Simulation summary

## unsupported 8-cation-layer HfO₂ (101) slab cleaved from the centrosymmetric orthorhombic Pbcn phase, indexed with a = 4.9 Å, b = 5.7 Å, c = 5.2 Å, coverage of 2 H₂O per 41 Å² on each surface
r²SCAN+rVV10 results
remark: not checked against measurements
average bond length of 3-fold coordinated surface O: 2.14 angstrom
mean Bader charge of 3-coordinate oxygen at the surface: -1.32 e
average bond length of surface OH bonded to 1 metal atom: 1.98 angstrom
avg. OH Bader charge (at the surface, bound to 1 cation): -0.66 e
average M–OH bond length for surface OH coordinated to 2 cations: 2.18 angstrom
average Bader charge per surface OH group with 2 cation neighbors: -0.70 e

## freestanding (101)-oriented rutile GeO₂ (P42/mnm) film 6 cation layers thick, 2 × (NH in place of O) per 46 Å² on each face, 2×1 supercell
r²SCAN+rVV10 results
remark: not checked against measurements
average bond length of 3-fold coordinated surface O: 1.93 angstrom
mean Bader charge of 3-coordinate oxygen at the surface: -1.28 e